First-principles data

Calculations on Re8OsIr [Amm2] with DFT (r2SCAN) yield a net magnetization of 0.00 μ_B/atom.
Calculations on tetragonal zinc hafnium selenide Zn₂HfSe₄ [#82] with r²SCAN+rVV10 yield a net magnetization of 0.00 μ_B/atom.
With hybrid DFT (HSE06), we obtain for triclinic calcium molybdenum oxide CaMo₂O₄ [#2] a net magnetization of 0.00 μ_B/atom.
Calculations on rhombohedral Sc₃B₄Se [#166] with DFT-PBEsol yield a net magnetization of 0.00 μ_B/atom.
With r²SCAN+D4, we obtain for Bi2Sb2Te3 [R-3m] a net magnetization of 0.00 μ_B/atom.
With DFT (r2SCAN), we obtain for tetragonal iridium osmium oxide IrOs₂O₆ [#136] a net magnetization of 0.00 μ_B/atom.
Calculations on tetragonal barium iridium aluminum silicide BaIrAl₄Si₂ [#123] with DFT (r2SCAN) yield a net magnetization of 0.00 μ_B/atom.
With r²SCANh, we obtain for (SF3)(BF4) [I-42m] a net magnetization of 0.00 μ_B/atom.
Calculations on MgSnN2 [R-3m] with r²SCAN+rVV10 yield a net magnetization of 0.00 μ_B/atom.
With DFT (r2SCAN), we obtain for trigonal strontium magnesium zinc nitride SrMgZnN₂ [#164] a net magnetization of 0.00 μ_B/atom.
Calculations on monoclinic Na₃CaFe₂(PO₄)₃ [#12] with r²SCAN+U yield a net magnetization of 0.00 μ_B/atom.
With r²SCANh, we obtain for orthorhombic copper tantalum oxide CuTa₃O₈ [#72] a net magnetization of 0.00 μ_B/atom.